First-principles data

Compound & Symmetry & Case & observed & Functional & Remark & Result \\
\hline
lead aluminate (PbAl₂O₄) & Ama2, orthorhombic & - & - & r2SCAN+rVV10 & - & calculated width of the largest electronic gap close to EF 4.373 eV; calculated HOMO-LUMO gap 4.373 eV \\
ZrHf₃N₄ & P4/mmm, tetragonal & O_N (next to 2 Hf and 4 Zr), 1 in 16 & - & r2SCAN & - & energy of substitution -1.16 eV \\
SeS & P4/mmm & (001) surface, 16.5 Å film & - & r2SCAN & - & calculated band gap Eg 0.00 eV \\
Al₂ScN₃ & P6₃mc, hexagonal & neutral Vac_N (next to 4 Al), 48-atom cell & - & r2SCAN & doubtful & total spin moment per cell 0.180 Bohr magnetons; highest spin moment of any atom 0.012 Bohr magnetons \\
SnGeTe₂ & Cm, monoclinic & - & - & PBEsol & doubtful: the gap is so narrow that the bands may be inverted & me* 0.15 m_e \\
ZrHfSe₄ & C2/m, monoclinic & 2D sheet, 1 layer & - & PET-OMat-S+D3(BJ) (machine-learned potential) & - & ΔEf -1.23 eV/atom \\
Ge₄SSe₃ & - & 2D sheet & - & PBEsol & - & ionization energy 4.31 eV \\
InAl3As4 & R3m & Sn substituting for As (site 4 of 4), 6.25% Sn & - & PBE & - & a-axis length 4.129 Å; cell length c 41.12 Å; average distance from the impurity site to the 4 nearest atoms 2.702 Å; per-atom volume change ΔV/V0 1.355 % \\
Mo₅CrSi₂ & P4̄m2, tetragonal & - & - & MACE-MPA-0 (machine-learned potential) & - & transverse elastic wave velocity in the polycrystal 3.705 km/s; Debye temperature from elastic constants 505.6 K \\
GaInCu₂O₄ & P3̄m1, trigonal & - & - & PBEsol & - & a-axis length 3.128 Å; cell length c 11.52 Å; mass density 6.389 g/cm^3; nearest-neighbor distance averaged over all atoms 1.896 Å; shortest interatomic distance 1.831 Å \\
PTaC₂ & R3m, rhombohedral & (112̄0) surface plane, 9.1 Å film & - & r2SCAN+SOC & - & vacuum work function 3.74 eV \\
AlGaInN₃ & P2₁, monoclinic & (100) surface plane, 9.8 Å film & - & r2SCAN+D4 & - & ionization energy 5.54 eV \\
Sb₄S₃SeTe₂ & Pm, monoclinic & 2D sheet, 1 layer & - & PET-OMat-S+D3(BJ) (machine-learned potential) & - & cleavage energy Ecl 0.35 J/m2 \\
Ga₃PAs₂ & Imm2, orthorhombic & (010) surface plane, 5.9 Å film & - & PBEsol & - & nearest-neighbor distance averaged over all atoms 2.393 Å; film thickness t from the outermost nuclear positions 4.438 Å; shortest interatomic distance 2.366 Å \\
HfO2 & P42/nmc & (100) surface, 8.8 Å film & bulk HfO2 (monoclinic, P21/c): band gap = 5.7 eV & PBE & - & calculated band gap Eg 3.23 eV \\
HgCd₂S₃ & Cm, monoclinic & Sb_S (next to 2 Cd and 2 Hg), 1 in 15 & - & PBEsol & doubtful & total spin moment per cell 0.001 Bohr magnetons; highest spin moment of any atom 0.000 Bohr magnetons \\